formula & symmetry & system & method & remark & formation energy [eV] \\
\hline
cubic perovskite CsVF3 & - & neutral H_{i}, 30 atoms per supercell, pure elements as reference & OFR2 & doubtful: it includes the strain energy of another functional's geometry & 1.74 \\
Ti5TaC5 & P-1 & neutral Ta_{Ti} (site 2 of 3), 33 atoms per supercell, pure elements as reference & WC & doubtful: it includes the strain energy of another functional's geometry & 0.22 \\
Ge3Si2 & I4_1/amd & neutral Ge_{i}, supercell of 30 atoms, under germanium-rich conditions & HSE06 & doubtful: it includes the strain energy of another functional's geometry & 4.04 \\
Sc6Al2N & Fm-3m & neutral V_{Sc}, 36 atoms per supercell, pure elements as reference & optB88-vdW & doubtful: it includes the strain energy of another functional's geometry & 1.89 \\
HgTeCl & - & neutral V_{Cl} in a sheet, 36 atoms per supercell, pure elements as reference & r²SCAN & - & 2.59 \\
BaMgPt2Zn & I-4m2 & neutral V_{Zn}, 25 atoms per supercell, pure elements as reference & PBEsol & - & 1.58 \\
Hf8CN5 & Cm & neutral V_{Hf} (site 6 of 8), 28 atoms per supercell, pure elements as reference & PBEsol & - & 2.66 \\
GeSi6C & Pmm2 & neutral V_{C}, 32 atoms per supercell, pure elements as reference & LDA & doubtful: it includes the strain energy of another functional's geometry & 0.25 \\